Li2HfO3 (C2/m) by GGA-PBE (remark: doubtful: it includes the strain energy of another functional's geometry) → E − E(C2/c ordering) 25.74 meV per atom